[GGA-PBEsol] rhombohedral SrCaNCl [R3m, rhombohedral]: shear modulus (Hill average) = 35.70 GPa, Young's modulus (Hill average) = 88.89 GPa, elastic constant C11 = 113.9 GPa, elastic constant C12 = 35.34 GPa, elastic constant C13 = 30.55 GPa
[EAM (force field)] cubic PtAl7 [Fm-3m, cubic]: shear modulus (Hill average) = 43.31 GPa, Young's modulus (Hill average) = 113.8 GPa, elastic constant C11 = 147.1 GPa, elastic constant C12 = 79.82 GPa, elastic constant C44 = 51.27 GPa, Poisson's ratio (Hill average) = 0.314
[PET-MAD-S 1.6 (machine-learned potential)] tetragonal TaRu5Al4 [P4/mmm, tetragonal]: shear modulus (Hill average) = 113.5 GPa, Young's modulus (Hill average) = 287.4 GPa, elastic constant C11 = 355.3 GPa, elastic constant C12 = 136.0 GPa, elastic constant C13 = 123.8 GPa, elastic constant C33 = 362.6 GPa
[PET-OMat-S (machine-learned potential)] monoclinic Y4N2S2Se [C2/m, monoclinic]: shear modulus (Hill average) = 41.67 GPa, Young's modulus (Hill average) = 105.5 GPa, Poisson's ratio (Hill average) = 0.266, longitudinal speed of sound in a polycrystal = 5.431 km/s, transverse speed of sound in a polycrystal = 3.069 km/s, elastic Debye temperature = 362.9 K
[PET-OMat-S (machine-learned potential)] Ga3PAsSb [C222]: shear modulus (Hill average) = 37.06 GPa, Young's modulus (Hill average) = 91.45 GPa, Poisson's ratio (Hill average) = 0.234, Vickers hardness (empirical estimate) = 5.597 GPa, longitudinal speed of sound in a polycrystal = 4.672 km/s, transverse speed of sound in a polycrystal = 2.754 km/s
[PET-OMAD-S (machine-learned potential)] tetragonal In3BP4 [P-4m2, tetragonal]: shear modulus (Hill average) = 36.19 GPa, Young's modulus (Hill average) = 94.06 GPa, elastic constant C11 = 127.6 GPa, elastic constant C12 = 39.77 GPa, elastic constant C13 = 60.10 GPa, elastic constant C33 = 131.7 GPa
[MACE-MPA-0 (machine-learned potential)] tetragonal Ta2HfVN4 [P4mm, tetragonal]: shear modulus (Hill average) = 106.0 GPa, Young's modulus (Hill average) = 285.6 GPa, elastic constant C11 = 474.0 GPa, elastic constant C12 = 290.9 GPa, elastic constant C13 = 208.6 GPa, elastic constant C33 = 445.6 GPa
[EAM (force field)] tetragonal TaCoAl5 [P4/mmm, tetragonal] (remark: doubtful: it relaxed to a cell whose proportions differ from the given one's by over 8%): shear modulus (Hill average) = 16.93 GPa, Young's modulus (Hill average) = 46.78 GPa, elastic constant C11 = 71.99 GPa, elastic constant C12 = 65.49 GPa, elastic constant C13 = 57.82 GPa, elastic constant C33 = 85.08 GPa
[PET-OMat-S (machine-learned potential)] monoclinic BiInSe3 [P2_1/m, monoclinic]: shear modulus (Hill average) = 10.96 GPa, Young's modulus (Hill average) = 29.28 GPa, highest zone-centre vibration of the computed cell = 189.6 cm⁻¹, Poisson's ratio (Hill average) = 0.335, longitudinal speed of sound in a polycrystal = 2.645 km/s, transverse speed of sound in a polycrystal = 1.317 km/s
[MACE-MPA-0 (machine-learned potential)] monoclinic Ba4PN [P2/m, monoclinic]: shear modulus (Hill average) = 5.89 GPa, Young's modulus (Hill average) = 15.71 GPa, Poisson's ratio (Hill average) = 0.334, longitudinal speed of sound in a polycrystal = 2.467 km/s, transverse speed of sound in a polycrystal = 1.231 km/s, elastic Debye temperature = 118.0 K
[GGA-PBEsol] rhombohedral ordered In0.6Ga0.4P0.4Sb0.6 [R3m, rhombohedral]: shear modulus (Hill average) = 24.89 GPa, Young's modulus (Hill average) = 64.42 GPa, elastic constant C11 = 85.06 GPa, elastic constant C12 = 36.48 GPa, elastic constant C13 = 30.83 GPa, elastic constant C33 = 104.0 GPa
[PET-OMat-S (machine-learned potential)] La2TiTe [R-3m] (remark: not the ground state): shear modulus (Hill average) = 12.49 GPa, Young's modulus (Hill average) = 33.98 GPa, elastic constant C11 = 55.05 GPa, elastic constant C12 = 27.54 GPa, elastic constant C13 = 31.98 GPa, elastic constant C33 = 79.56 GPa
[MACE-MPA-0 (machine-learned potential)] orthorhombic LuScGe2 [Amm2, orthorhombic]: shear modulus (Hill average) = 59.11 GPa, Young's modulus (Hill average) = 144.1 GPa, Poisson's ratio (Hill average) = 0.218, longitudinal speed of sound in a polycrystal = 4.709 km/s, transverse speed of sound in a polycrystal = 2.826 km/s, elastic Debye temperature = 340.2 K
[GGA-PBEsol] Ac4SeS3Br4 [I-42m]: shear modulus (Hill average) = 16.64 GPa, Young's modulus (Hill average) = 44.88 GPa, highest zone-centre vibration of the computed cell = 268.9 cm⁻¹, energy of mixing from AcSBr and AcSeBr in the P4/nmm structure = 3.959 meV/atom, Poisson's ratio (Hill average) = 0.349, longitudinal speed of sound in a polycrystal = 3.396 km/s
[PET-OMAD-S (machine-learned potential)] tetragonal Cd2AsI [I-42d, tetragonal]: shear modulus (Hill average) = 10.55 GPa, Young's modulus (Hill average) = 28.54 GPa, elastic constant C11 = 38.59 GPa, elastic constant C12 = 26.59 GPa, elastic constant C13 = 28.99 GPa, elastic constant C33 = 47.92 GPa
[GGA-PBEsol] rhombohedral ordered Sn0.6Ge0.2Si0.2 [R3m, rhombohedral]: shear modulus (Hill average) = 28.21 GPa, Young's modulus (Hill average) = 71.69 GPa, elastic constant C11 = 92.35 GPa, elastic constant C12 = 34.33 GPa, elastic constant C13 = 29.01 GPa, elastic constant C33 = 99.39 GPa
[MACE-MPA-0 (machine-learned potential)] tetragonal tristrontium aluminate [I4/mmm, tetragonal]: shear modulus (Hill average) = 70.14 GPa, Young's modulus (Hill average) = 176.1 GPa, elastic constant C11 = 188.2 GPa, elastic constant C12 = 126.5 GPa, elastic constant C13 = 58.56 GPa, elastic constant C33 = 218.4 GPa
[PET-OMat-S (machine-learned potential)] Hf2V3Ni [R-3m]: shear modulus (Hill average) = 55.72 GPa, Young's modulus (Hill average) = 147.9 GPa, elastic constant C11 = 197.5 GPa, elastic constant C12 = 105.8 GPa, elastic constant C13 = 110.1 GPa, elastic constant C33 = 239.8 GPa
[MACE-MPA-0 (machine-learned potential)] hexagonal TiAg2 [P6/mmm, hexagonal]: shear modulus (Hill average) = 30.57 GPa, Young's modulus (Hill average) = 82.24 GPa, elastic constant C11 = 150.0 GPa, elastic constant C12 = 73.55 GPa, elastic constant C13 = 43.65 GPa, elastic constant C33 = 174.0 GPa
[PET-OMAD-S (machine-learned potential)] tetragonal Ca4GeTe5 [I4/mmm, tetragonal]: shear modulus (Hill average) = 25.61 GPa, Young's modulus (Hill average) = 63.20 GPa, elastic constant C11 = 73.35 GPa, elastic constant C12 = 36.72 GPa, elastic constant C13 = 9.68 GPa, elastic constant C33 = 97.26 GPa
[PET-OMat-S+D3(BJ) (machine-learned potential)] trigonal ordered Cs0.5K0.5CdAs [P-3m1, trigonal]: shear modulus (Hill average) = 17.48 GPa, Young's modulus (Hill average) = 43.06 GPa, elastic constant C11 = 73.60 GPa, elastic constant C12 = 27.58 GPa, elastic constant C13 = 9.31 GPa, elastic constant C33 = 30.91 GPa
[GFN1-xTB (tight binding)] orthorhombic BAl3P2As2 [Pmm2, orthorhombic]: shear modulus (Hill average) = 28.99 GPa, Young's modulus (Hill average) = 77.91 GPa, Poisson's ratio (Hill average) = 0.344, Vickers hardness (empirical estimate) = 4.377 GPa, longitudinal speed of sound in a polycrystal = 6.079 km/s, transverse speed of sound in a polycrystal = 2.965 km/s
[PET-OMAD-S (machine-learned potential)] cubic CoGaSn [F-43m, cubic]: shear modulus (Hill average) = 45.08 GPa, Young's modulus (Hill average) = 119.0 GPa, elastic constant C11 = 172.7 GPa, elastic constant C12 = 79.24 GPa, elastic constant C44 = 44.02 GPa, Poisson's ratio (Hill average) = 0.320
[r²SCAN] CdIn2GeSbAs3 [Cm]: shear modulus (Hill average) = 27.16 GPa, Young's modulus (Hill average) = 69.88 GPa, highest zone-centre vibration of the computed cell = 249.3 cm⁻¹, energy of mixing from CdIn2GeAs4 and CdIn2GeSb4 in the I-42m structure = 13.52 meV/atom, Poisson's ratio (Hill average) = 0.286, longitudinal speed of sound in a polycrystal = 4.040 km/s